Computed values

crystal, space group, system, functional, remark, result, lab value
Cr15Ta16PoO88, "R3m, #160", -, r2SCAN+rVV10, -, V/N 14.2 Å³/atom, -
B33 HfPt, -, (131)-oriented surface, DFT (r2SCAN), -, electron work function 3.81 eV, -
BaGa2As2, P21/c, (20-1) surface, r2SCAN+rVV10, -, surface energy 0.75 J/m², -
Th2Pd2In, "P4/mbm, #127", -, DFT (r2SCAN), -, V/N 24.0 Å³/atom, -
Bi24V2O41, "P222, #16", F_O defect, "r2SCAN, against HSE06's band edges", -, donor transition level of the dopant below the conduction-band minimum 0.94 eV; deepest defect level measured from the nearest band edge 0.94 eV; acceptor ionisation energy (EA − EV) 1.86 eV, -
Ti2Ge3, Cmce, -, DFT (r2SCAN), -, lowest antisite pair formation energy 1.88 eV, -
Pd3InC, Pm-3m, -, DFT (r2SCAN), -, mass density 10.19 g/cc; atomization energy per atom 4.47 eV per atom; N(EF) 0.379 per eV per atom, -
InNbTeO5(TeO3), "Pca21, #29", -, DFT (r2SCAN), -, shear modulus G 41 GPa; Young's modulus E 105 GPa, -
Al, P63/mmc, (0001) surface, DFT (r2SCAN), perhaps lowered by a distortion, surface energy 0.73 J/m², Al (Fm-3m): mean surface energy 0.98 J/m² (solid-vapor surface)
La2RhZn, "P21/m, #11", -, DFT (r2SCAN), -, net magnetic moment μ 0.00 Bohr magnetons per atom, -
Gd2ICl5, "Pm, #6", -, hybrid DFT (HSE06), -, calculated Eg (direct) 3.55 eV, -
Mg2Al7, "C2/m, #12", -, DFT (r2SCAN), -, mass density 2.56 g/cc; formation energy with respect to competing phases 29 meV/atom; atomization energy per atom 3.16 eV per atom; N(EF) 0.36 per eV per atom, -
NiAl31Bi16P16, "C2, #5", -, r2SCAN+rVV10, -, formation energy from the elements -0.27 eV per atom, -
cubic Laves phase CaAl2, -, (311)-oriented surface, DFT (r2SCAN), -, surface energy 0.98 J/m², -
rhombohedral BaTiO3, "R3m, #160", -, hybrid DFT (HSE06), -, calculated Eg (direct) 4.51 eV; calculated electronic band gap Eg with SOC included 4.10 eV; mass density 5.98 g/cc; formation energy with respect to competing phases -29 meV/atom, "BaTiO3 (perovskite, P4mm): band gap 3.3 eV (approximate); BaTiO3 (phase II): density 6.02 g/cm³ (calculated density, as from X-ray cell); BaTiO3 (tetragonal, P4mm): smallest direct gap 3.13 eV (single crystal, 298 K, from k^2 extrapolation, optical absorption edge)"
AgInSnS4, Imma, "neutral In vacancy, In-rich", DFT (r2SCAN), -, defect formation enthalpy ΔHf 4.51 eV, -